First-principles data

optB88-vdW on rev-vdW-DF2 geometries predicts that an ordered monolayer of the phosphonic acid C11H25O3P (R-PO(OH)2 → RPO3H* + ½ H2, R = undecyl) on bare Mo(110) (3.58 molecules per nm², 1 per cell) (remark: not checked against measurements; noisy by about 0.05 eV) has a work function of the bare surface of 4.85 eV.
ωB97M-V/SMD//B3LYP-D4 predicts that the second intermediate in the aqueous cleavage of the Si-N bond of SiF3-NHSi(OH)3 (a cluster model of silicon nitride) by HF with H3O⁺ (3 further explicit waters, etchant at 1 mol/L, its parts already together, associative path; at this point: adduct) has a bond order (Wiberg) of the Si–N linkage to the departing fragment of 0.46, a q_IAO(central Si) of 2.07 e and an IAO atomic charge on the departing N atom of -0.98 e.
transition-state theory on optB88-vdW//r²SCAN+rVV10 gives the reaction OH* + aniline → NHPh* + H2O on HfO2(-111) (monoclinic, hydroxylated, terminal OH 2.3/nm², bridging OH 2.3/nm²) (1.31 nm² supercell, gas pressure 10 Pa) (remark: r2SCAN+rVV10 missed its lab check on sticking probabilities; a lower path may exist; an unconfirmed saddle; with estimated vibrations) a log10 of the net rate per site in s⁻¹ at 150 °C, ignoring competing reactions of -3.7, a log10 of the net rate per site in s⁻¹ at 250 °C, ignoring competing reactions of 0.2, a log10 of the net rate per site in s⁻¹ at 350 °C, ignoring competing reactions of 1.4 and a log10 of the net rate per site in s⁻¹ at 450 °C, ignoring competing reactions of 1.5.
B2GP-PLYP-D3(BJ)//ωB97X-D3(BJ) gives the gas-phase ion-pair formation e⁻ + TaCl5(OH2) → TaCl5⁻ + H2O⁺ + e⁻ (remark: not checked against measurements) a thermochemical threshold Eth(0 K) of 10.74 eV.